Y2FeZnC in P4/mmm, +1.2% uniaxial strain along [110]
functional: DFT-PBEsol
lowest zone-center optical phonon frequency (negative if imaginary): 48.72 cm^-1

ZB gallium(III) arsenide, [111] axis strained uniaxially by +2.4%
functional: DFT-r2SCAN
lowest zone-center optical phonon frequency (negative if imaginary): 254.0 cm^-1

tetragonal SrCuO2, under biaxial strain of +0.8% in the (001) plane
functional: DFT-HSE06
lowest zone-center optical phonon frequency (negative if imaginary): 146.9 cm^-1

nickel(II) orthosilicate spinel, under biaxial strain of +1.5% in the (111) plane
functional: PET-OMat-S (machine-learned potential)
lowest zone-center optical phonon frequency (negative if imaginary): 148.4 cm^-1

PbBi2ZrO6 in R3, no. 146
functional: DFT-r2SCAN
lowest zone-center optical phonon frequency (negative if imaginary): 71.38 cm^-1

ScHgZnAl in F-43m, no. 216, using the ScAgZnAl cell parameters
functional: DFT-r2SCAN
lowest zone-center optical phonon frequency (negative if imaginary): 122.8 cm^-1

CuZn2AlS4 in I-4, no. 82
functional: PET-OMAD-S (machine-learned potential)
lowest zone-center optical phonon frequency (negative if imaginary): 87.98 cm^-1

Rb4SSe in P4/mmm, +1% biaxial strain in the (001) plane, other dimensions held
functional: GAM
lowest zone-center optical phonon frequency (negative if imaginary): 46.59 cm^-1
mean electronic dielectric constant ε_∞: 3.276
long-wavelength index of refraction (isotropic average): 1.810
optical birefringence (extraordinary minus ordinary): 0.000

Rb2TlI3 in Immm, no. 71
functional: DFT-PBEsol
lowest zone-center optical phonon frequency (negative if imaginary): 23.53 cm^-1
mean electronic dielectric constant ε_∞: 3.705
long-wavelength index of refraction (isotropic average): 1.925

NaBa4CuC2O10 in I-42m, no. 121, under 3 GPa pressure
functional: DFT-PBEsol
lowest zone-center optical phonon frequency (negative if imaginary): 31.23 cm^-1
mean electronic dielectric constant ε_∞: 3.873
long-wavelength index of refraction (isotropic average): 1.968
optical birefringence (extraordinary minus ordinary): -0.069

Mg2C3 in Pnnm, +2.25% shear strain between [001] and [010]
functional: DFT-r2SCAN
lowest zone-center optical phonon frequency (negative if imaginary): 110.0 cm^-1
mean electronic dielectric constant ε_∞: 5.152
long-wavelength index of refraction (isotropic average): 2.270

CdZnAl4O8 in R3m, no. 160
functional: PET-MAD-S 1.6 (machine-learned potential)
lowest zone-center optical phonon frequency (negative if imaginary): 130.9 cm^-1
average κ_L at 300 K: 4.793 W m-1 K-1
κ_ph(300 K) perpendicular to the c axis: 4.243 W m-1 K-1
phonon thermal conductivity along the c-axis at 300 K: 5.894 W m-1 K-1
Tr(κ_L)/3 at 300 K with zero isotopic mass variance: 4.841 W m-1 K-1